Calculations on the band of the antisymmetric C-H stretch of CH3 bonded to Si (6 modes per cell) at the reacting site before the step O-SiMe3* + SiCl4 → O-SiCl3* + SiMe3Cl (earlier: SiMe3(NMe2) binds at O-H and loses NMe2 as HNMe2) on alpha-cristobalite SiO₂ (101) surface carrying 4.9 × 10¹⁴ single silanols/cm² (supercell cross-section 1.6 nm²) with PBEsol (remark: not checked against measurements; rough, from few k-points) yield an infrared intensity (per cell, summed over both in-plane directions) of 15 km/mol.
Calculations on the band of the bend of GeH bonded to three Si (2 modes per cell) at the reacting site before the step Cl* + H* → HCl(g) (at an adatom and the nearest rest atom (Si-Cl and Ge-H)) on otherwise clean Si(111)-2×2 with adatoms (supercell cross-section 1.5 nm²) with PBEsol (remark: not checked against measurements) yield an infrared intensity (per cell, field normal to the surface) of 0.0 km/mol.
Calculations on the band of the skeletal bend at CH bonded to two C and Hf (the lower in wavenumber of 2 such; 2 modes per cell) at the reacting site after the step N-H* + HfCp(NMe2)3 → N-Hf(C5H5)(NMe2)2* + HNMe2 on β-Si₃N₄(0001) with surface densities of 6.0 nm⁻² for NH₂ and 6.0 nm⁻² for NH (supercell cross-section 1.5 nm²) with r²SCAN+rVV10 (remark: not checked against measurements; the product may have lower forms) yield an infrared intensity (per cell, field normal to the surface) of 2.7 km/mol.